Computed values

[HISS] PtAg2 (P2/m), (100) facet, 6.9 Å thick film: theoretical bandgap energy = 0.0 eV
[r2SCAN+rVV10] ZrNbN (P4/nmm), (100) facet, 4.9 Å thick film (remark: doubtful): mean density of states in a window of roughly ±0.2 eV centred on EF = 0.604 states/eV per atom
[PBEsol] Ti2CSi (P63/mmc): mean density of states in a window of roughly ±0.4 eV centred on EF = 0.365 states/eV per atom
[HSE06] BaSiO3 (R-3m), Ni_Si (site 1 of 2), Ni doping level: 16.7%: unit cell dimension a = 5.527 angstrom, c-axis lattice parameter = 20.12 angstrom, mean dopant-site bond length (CN = 6) = 1.853 angstrom, volume change per atom = 0.607 %
[optPBE-vdW] Y3ScO6 (Cmc21), Hf_Sc, substituted fraction x = 1/4 (remark: doubtful: it includes the strain energy of another functional's geometry): energy of substitution = 1.7 eV
[rev-vdW-DF2] MgGeN2 (I-42d), (110) facet, 8.3 Å thick film (remark: doubtful: it includes the strain energy of another functional's geometry): surface energy = 2.0 J m-2
[HSE06+D3(BJ)] Ga8BiSe7 (Aem2), dopants far apart (remark: doubtful: it includes the strain energy of another functional's geometry): pair interaction energy E_int (negative values indicate attraction) = -0.017 eV
[PBEsol+DMFT] Ta2NbO6 (P42/mnm), (001) surface, 13.0 Å film: largest paramagnetic-state d-shell local moment at long times = 0.485 Bohr magnetons, largest instantaneous d-electron local moment = 1.547 Bohr magnetons, quasiparticle mass enhancement factor m*/mb = 1.257
[revTPSS] Ba2Ta2O7 (C2/m): theoretical bandgap energy = 4.6 eV
[HSE06] Ti4GaC2As (P-6m2), (11-20) surface, 4.6 Å film (remark: doubtful: it includes the strain energy of another functional's geometry): surface energy = 2.4 J m-2
[PET-OMat-S (machine-learned potential)] Sc3Pt2In (P4/mmm): shear modulus (VRH average) = 40.42 GPa, VRH-averaged elastic modulus E = 106.8 GPa, elastic tensor component C11 = 155.8 GPa, elastic tensor component C12 = 74.71 GPa, elastic tensor component C13 = 81.35 GPa, elastic tensor component C33 = 117.5 GPa
[HSEsol] HfNb2B4 (Immm), (100) surface, 7.9 Å film: mean density of states in a window of roughly ±0.2 eV centred on EF = 0.215 states/eV per atom
[SevenNet-l3i5 (machine-learned potential)] NaCoNi2O6 (C2/m): minimum optical phonon frequency ω_min at the Γ point (imaginary modes negative) = 107.6 1/cm
[r2SCAN-L] Ni2In-type Zr2Al: mean density of states in a window of roughly ±0.4 eV centred on EF = 0.941 states/eV per atom
[HSE06] Mg5CdS6 (C2/m): theoretical direct band gap = 3.083 eV
[PBEsol] PbSe2 (Pa-3), (110) facet, 10.1 Å thick film: IP = 4.4 eV
[PBEsol] Cr4AuGeC2 (P-6m2): mean density of states in a window of roughly ±0.2 eV centred on EF = 0.959 states/eV per atom, shear modulus (VRH average) = 88.29 GPa, VRH-averaged elastic modulus E = 233.9 GPa, elastic tensor component C11 = 354.2 GPa, elastic tensor component C12 = 150.8 GPa, elastic tensor component C13 = 158.8 GPa
[PET-OMat-S (machine-learned potential)] InAlGa2P3As (Pm): V/N = 23 A^3/atom
[r2SCAN] RbNa2TaSe4 (I-42m), (100) facet, 11.3 Å thick film: IP = 6.0 eV
[r2SCAN+SOC] Pb8S3Se3Te2 (Pm), Sn_Pb (site 1 of 8), substituted fraction x = 1/16 (remark: doubtful: it includes the strain energy of another functional's geometry): energy of substitution = 0.2 eV
[r2SCAN] SrMgAlSn2 (I-4m2), Bi_Sn, substituted fraction x = 1/10: unit cell dimension a = 4.525 angstrom, c-axis lattice parameter = 13.41 angstrom, mean dopant-site bond length (CN = 5) = 3.021 angstrom, volume change per atom = 1.316 %
[HSE06] V3SiC (Pnma), neutral Vac_C, simulation box of 40 atoms: mean density of states in a window of roughly ±0.4 eV centred on EF = 0.430 states/eV per atom
[HISS] RuIr3 (P4/mmm): theoretical bandgap energy = 0.0 eV
[HSE06] WMo2VTe8 (P-6m2), neutral Mo_i, simulation box of 36 atoms: theoretical HOMO-LUMO gap = 0.000 eV
[PBEsol] MnCoGa2 (I4/mmm), neutral Mn_Ga, simulation box of 32 atoms: average outward relaxation of the first-neighbor shell around the defect = -0.018 angstrom, maximum change in position of a host atom = 0.055 angstrom
[PBEsol] CuAl2-type FeGe2: mean density of states in a window of roughly ±0.4 eV centred on EF = 0.561 states/eV per atom, spin polarization near the Fermi level = -31.58 %, largest single-site spin moment (m_max) = 1.162 Bohr magnetons; vs experiment: ordered moment 1 μB (for Fe, 4.2 K, approximate)
[LDA] Li2InGaS4 (I-4), Pb_Ga, substituted fraction x = 1/4 (remark: doubtful): net spin magnetisation per cell = 0.019 Bohr magnetons, largest single-site spin moment (m_max) = 0.002 Bohr magnetons
[PBEsol] Zr3InN2 (P63/mmc), S substituting for N, 1 in 12: mean density of states in a window of roughly ±0.4 eV centred on EF = 0.439 states/eV per atom
[PBEsol] In6GaAs5Sb2 (Cm), neutral V_In (site 6 of 6), 42-site supercell, all Δμ = 0 relative to the elemental phases: defect formation energy = 1.2 eV
[r2SCAN+D3(BJ)-ATM] CuP4 (P21/c), (010) surface, 9.7 Å film: work function Φ = 5.1 eV
[BEEF-vdW] Mn2Ni2Co (Cm): magnetic moment per atom = 0.6 Bohr magnetons per atom
[LDA] SrRu2O6 (P-31m), Se_O, substituted fraction x = 1/18 (remark: doubtful: it includes the strain energy of another functional's geometry): energy of substitution = 2.8 eV